At the a collision-limit estimate on r2SCAN-D4//PBE0-D3(BJ) level, the gas-phase reaction GaMe2Br → GaMe2 + Br (remark: not checked against measurements) shows a log10(k∞,max/s⁻¹) at 200 °C of -27.3, a log10(k∞,max/s⁻¹) at 300 °C of -19.7 and a log10(k∞,max/s⁻¹) at 400 °C of -14.3.

At the a collision-limit estimate on PBE0-D3(BJ) level, the gas-phase reaction Rh(EtCp)(C2H4)2 → Rh(C2H4)2 + EtCp (remark: not checked against measurements) shows a log10(k∞,max/s⁻¹) at 200 °C of -15.1, a log10(k∞,max/s⁻¹) at 300 °C of -8.9 and a log10(k∞,max/s⁻¹) at 400 °C of -4.5.

According to a collision-limit estimate on CCSD(T)//PBE0-D3(BJ), the gas-phase reaction SeCl(NHMe) → SeCl + NHMe (remark: not checked against measurements) has a log10(k∞,max/s⁻¹) at 200 °C of -9.1, a log10(k∞,max/s⁻¹) at 300 °C of -4.4 and a log10(k∞,max/s⁻¹) at 400 °C of -1.0.

According to a collision-limit estimate on PBE0-D3(BJ), the gas-phase reaction TeMe(NH2) → TeMe + NH2 (remark: not checked against measurements; spin-orbit coupling is treated only roughly) has a log10(k∞,max/s⁻¹) at 200 °C of -6.0, a log10(k∞,max/s⁻¹) at 300 °C of -1.9 and a log10(k∞,max/s⁻¹) at 400 °C of 1.0.

According to a collision-limit estimate on CCSD(T)//PBE0-D3(BJ), the gas-phase reaction Mo(PF3)3 → Mo(PF3)2 + PF3 (remark: not checked against measurements; a ground state's spin is unsure) has a log10(k∞,max/s⁻¹) at 200 °C of -8.4, a log10(k∞,max/s⁻¹) at 300 °C of -3.3 and a log10(k∞,max/s⁻¹) at 400 °C of 0.3.

According to a collision-limit estimate on ωB97M-V//PBE0-D3(BJ), the gas-phase reaction BiCl2(OiPr) → BiCl2 + OiPr (remark: not checked against measurements) has a log10(k∞,max/s⁻¹) at 200 °C of -8.8, a log10(k∞,max/s⁻¹) at 300 °C of -3.8 and a log10(k∞,max/s⁻¹) at 400 °C of -0.3.

According to a collision-limit estimate on CCSD(T)//PBE0-D3(BJ), the gas-phase reaction Zr(SiMe3)Cl3 → ZrCl3 + SiMe3 (remark: not checked against measurements) has a log10(k∞,max/s⁻¹) at 200 °C of -7.0, a log10(k∞,max/s⁻¹) at 300 °C of -2.4 and a log10(k∞,max/s⁻¹) at 400 °C of 0.8.

At the a collision-limit estimate on PBE0-D3(BJ) level, the gas-phase reaction HfCl3(NEt2) → HfCl3 + NEt2 (remark: not checked against measurements) shows a log10(k∞,max/s⁻¹) at 200 °C of -23.5, a log10(k∞,max/s⁻¹) at 300 °C of -16.1 and a log10(k∞,max/s⁻¹) at 400 °C of -10.9.

At the a collision-limit estimate on ωB97M-V//PBE0-D3(BJ) level, the gas-phase reaction AsH2(OiPr) → AsH2 + OiPr (remark: not checked against measurements) shows a log10(k∞,max/s⁻¹) at 200 °C of -11.9, a log10(k∞,max/s⁻¹) at 300 °C of -6.6 and a log10(k∞,max/s⁻¹) at 400 °C of -2.9.

At the a collision-limit estimate on ωB97M(2)//PBE0-D3(BJ) level, the gas-phase reaction Sc(SiMe3)Cl2 → ScCl2 + SiMe3 (remark: not checked against measurements) shows a log10(k∞,max/s⁻¹) at 200 °C of -5.7, a log10(k∞,max/s⁻¹) at 300 °C of -1.5 and a log10(k∞,max/s⁻¹) at 400 °C of 1.4.

According to a collision-limit estimate on r2SCAN-D4//PBE0-D3(BJ), the gas-phase reaction Ir(thd)(chd) → Ir(thd) + chd (chd: 1,3-cyclohexadiene, thd: 2,2,6,6-tetramethyl-3,5-heptanedionato) (remark: not checked against measurements) has a log10(k∞,max/s⁻¹) at 200 °C of -25.3, a log10(k∞,max/s⁻¹) at 300 °C of -17.4 and a log10(k∞,max/s⁻¹) at 400 °C of -11.8.

According to a collision-limit estimate on ωB97M(2)//PBE0-D3(BJ), the gas-phase reaction [Cd(NEtMe)2]2 → 2 Cd(NEtMe)2 (remark: not checked against measurements) has a log10(k∞,max/s⁻¹) at 200 °C of 3.6, a log10(k∞,max/s⁻¹) at 300 °C of 6.6 and a log10(k∞,max/s⁻¹) at 400 °C of 8.6.

At the a collision-limit estimate on CCSD(T)//PBE0-D3(BJ) level, the gas-phase reaction GaCl2(NH2) → GaCl(NH2) + Cl (remark: not checked against measurements) shows a log10(k∞,max/s⁻¹) at 200 °C of -29.5, a log10(k∞,max/s⁻¹) at 300 °C of -21.3 and a log10(k∞,max/s⁻¹) at 400 °C of -15.6.

According to a collision-limit estimate on ωB97M-V//PBE0-D3(BJ), the gas-phase reaction Hf(NHtBu)4 → Hf(NHtBu)3 + NHtBu (remark: not checked against measurements) has a log10(k∞,max/s⁻¹) at 200 °C of -26.2, a log10(k∞,max/s⁻¹) at 300 °C of -18.0 and a log10(k∞,max/s⁻¹) at 400 °C of -12.2.

According to a collision-limit estimate on PBE0-D3(BJ), the gas-phase reaction InMe2 → InMe + Me (remark: not checked against measurements) has a log10(k∞,max/s⁻¹) at 200 °C of 3.8, a log10(k∞,max/s⁻¹) at 300 °C of 6.0 and a log10(k∞,max/s⁻¹) at 400 °C of 7.5.

According to a collision-limit estimate on CCSD(T)//PBE0-D3(BJ), the gas-phase reaction La(SiH3)3 → La(SiH3)2 + SiH3 (remark: not checked against measurements) has a log10(k∞,max/s⁻¹) at 200 °C of -8.0, a log10(k∞,max/s⁻¹) at 300 °C of -3.6 and a log10(k∞,max/s⁻¹) at 400 °C of -0.6.